DFT results

crystal; symmetry; theory; formation energy [eV per atom]
CaVO3; C2/c; r²SCAN+U; -2.93
LuRuB2; Pnma; r²SCAN; -0.71
TlCuUTe4; P2_1/m; r²SCAN+rVV10; -0.53
YScZnAl; F-43m; r²SCAN; -0.42
Ba2NpTaO6; C2/m; r²SCAN+U; -3.37
CaIrPtGe2; I-4m2; r²SCAN; -0.73
RbYbInTe3; Cmcm; r²SCAN+rVV10; -1.17
K4PaPu3Te8; R-3m; r²SCAN+rVV10; -1.41